Computed values

La2RhSi (space group R3m); r2SCAN+rVV10; average La Bader charge 1.01 e; average Rh Bader charge -1.38 e; average Si Bader charge -0.64 e
Li3Ca2IrO6 (space group C2/m); r2SCAN; average Li Bader charge 0.90 e; average Ca Bader charge 1.55 e; average Ir Bader charge 1.90 e; average O Bader charge -1.28 e
monoclinic Cu2CdI3Br (space group Cm, no. 8); r2SCAN+rVV10; average Cu Bader charge 0.42 e; average Cd Bader charge 0.85 e; average I Bader charge -0.38 e; average Br Bader charge -0.54 e
orthorhombic La2YIr (space group Pnma, no. 62); r2SCAN; average La Bader charge 0.75 e; average Y Bader charge 1.02 e; average Ir Bader charge -2.51 e
orthorhombic CaYbBr4 (space group Cmmm, no. 65); r2SCAN+rVV10; average Ca Bader charge 1.57 e; average Yb Bader charge 1.56 e; average Br Bader charge -0.78 e
chalcopyrite ZnGeSb2 (space group I-42d, no. 122); r2SCAN+rVV10; average Zn Bader charge 0.30 e; average Ge Bader charge -0.01 e; average Sb Bader charge -0.15 e
Y2RhGa (space group P21/m); r2SCAN; average Y Bader charge 1.56 e; average Rh Bader charge -1.98 e; average Ga Bader charge -1.14 e
monoclinic Mg3Al14O24 (space group Cm, no. 8); r2SCAN; average Mg Bader charge 1.75 e; average Al Bader charge 2.58 e; average O Bader charge -1.73 e
Ag6InGa8 (space group R-3); r2SCAN; average Ag Bader charge -0.15 e; average In Bader charge 0.44 e; average Ga Bader charge 0.06 e
orthorhombic YZrNi2 (space group Amm2, no. 38); r2SCAN; average Y Bader charge 1.51 e; average Zr Bader charge 1.33 e; average Ni Bader charge -1.42 e
orthorhombic Sr3Zn8In3 (space group Immm, no. 71); r2SCAN; average Sr Bader charge 1.34 e; average Zn Bader charge -0.38 e; average In Bader charge -0.32 e
triclinic MoO3Cl (space group P1, no. 1); r2SCAN+rVV10; average Mo Bader charge 2.81 e; average O Bader charge -0.94 e; average Cl Bader charge 0.00 e
rhombohedral Cr7Mn (space group R-3m, no. 166); r2SCAN; average Cr Bader charge 0.02 e; average Mn Bader charge -0.11 e
tetragonal Rb3NiO2 (space group P4_12_12, no. 92); r2SCAN; average Rb Bader charge 0.78 e; average Ni Bader charge 0.29 e; average O Bader charge -1.32 e
tetragonal Ba2Ga5Ge3 (space group P-4m2, no. 115); r2SCAN; average Ba Bader charge 1.25 e; average Ga Bader charge -0.22 e; average Ge Bader charge -0.47 e
monoclinic FrPtSb (space group P2_1/c, no. 14); r2SCAN+rVV10; average Fr Bader charge 0.74 e; average Pt Bader charge -0.87 e; average Sb Bader charge 0.13 e
tetragonal Sr2MgZn4Ge3 (space group P-4m2, no. 115); r2SCAN; average Sr Bader charge 1.36 e; average Mg Bader charge 1.43 e; average Zn Bader charge -0.29 e; average Ge Bader charge -1.00 e
tetragonal Mg2Co5NiB2 (space group P4/mbm, no. 127); r2SCAN; average Mg Bader charge 1.61 e; average Co Bader charge -0.35 e; average Ni Bader charge -0.30 e; average B Bader charge -0.60 e
MnP-type ZrTe (space group Pnma); r2SCAN; average Zr Bader charge 1.22 e; average Te Bader charge -1.22 e
orthorhombic Pr3Ni4Ge4 (space group Immm, no. 71); r2SCAN; average Pr Bader charge 1.56 e; average Ni Bader charge -0.49 e; average Ge Bader charge -0.68 e
tetragonal Y5Ir4Pd (space group P4/mmm, no. 123); r2SCAN; average Y Bader charge 1.68 e; average Ir Bader charge -1.76 e; average Pd Bader charge -1.39 e
orthorhombic ZrMoGe (space group Pnma, no. 62); r2SCAN; average Zr Bader charge 1.42 e; average Mo Bader charge -0.12 e; average Ge Bader charge -1.31 e
Na2SrPaS4 (space group I-4m2); r2SCAN+rVV10; average Na Bader charge 0.86 e; average Sr Bader charge 1.50 e; average Pa Bader charge 2.24 e; average S Bader charge -1.37 e
monoclinic CrBrCl2 (space group C2/m, no. 12); r2SCAN+U+rVV10; average Cr Bader charge 1.60 e; average Br Bader charge -0.46 e; average Cl Bader charge -0.57 e
tetragonal Mg6MnFeO8 (space group P4/mmm, no. 123); r2SCAN+U; average Mg Bader charge 1.75 e; average Mn Bader charge 1.47 e; average Fe Bader charge 1.39 e; average O Bader charge -1.67 e
monoclinic SrBiO3 (space group C2/m, no. 12); r2SCAN; average Sr Bader charge 1.64 e; average Bi Bader charge 2.25 e; average O Bader charge -1.30 e
orthorhombic (N2H5)(H2PO4) (space group P2_12_12_1, no. 19); r2SCAN+rVV10; average P Bader charge 3.87 e; average O Bader charge -1.51 e; average N Bader charge -0.81 e; average H Bader charge 0.54 e
orthorhombic Mg2NbRh2 (space group Cmmm, no. 65); r2SCAN; average Mg Bader charge 1.25 e; average Nb Bader charge 1.25 e; average Rh Bader charge -1.87 e
orthorhombic Na2Ga2SiS6 (space group Fdd2, no. 43); r2SCAN; average Na Bader charge 0.88 e; average Ga Bader charge 1.32 e; average Si Bader charge 2.72 e; average S Bader charge -1.19 e
tetragonal SrEuTl2 (space group P4/mmm, no. 123); r2SCAN; average Sr Bader charge 1.30 e; average Eu Bader charge 1.19 e; average Tl Bader charge -1.24 e
orthorhombic Ba2Ni2Au (space group Immm, no. 71); r2SCAN; average Ba Bader charge 1.10 e; average Ni Bader charge -0.57 e; average Au Bader charge -1.06 e
PtBi2Te (space group Pnma); r2SCAN+rVV10; average Pt Bader charge -0.81 e; average Bi Bader charge 0.59 e; average Te Bader charge -0.37 e